Task: estimate the HSE06 result for P_As (4-fold site) in SrNiAs2 (strontium nickel arsenide) [C2/c] (1-in-16 replacement).
Answer: density of states N(E) averaged over approximately EF ± 0.4 eV 0.294 states/eV per atom

Task: estimate the optPBE-vdW result for C_B (10-fold site) in Mn5B3 (manganese boride) [Fmmm] (1-in-12 replacement).
Answer: density of states N(E) averaged over approximately EF ± 0.4 eV 0.870 states/eV per atom, spin polarization ratio near the Fermi energy 26.62 %, total spin moment per cell 25.82 Bohr magnetons and largest atomic spin magnetic moment 1.383 Bohr magnetons

Q: What does optB86b-vdW give for SrCaIr2Si2 (strontium calcium iridium silicide) [P4mm]?
A: The density of states N(E) averaged over approximately EF ± 0.4 eV is 0.474 states/eV per atom.

Q: What does r²SCAN give for Sr3Cu2Zn2As4 (strontium copper zinc arsenide) [P-3m1]?
A: The density of states N(E) averaged over approximately EF ± 0.4 eV is 0.045 states/eV per atom.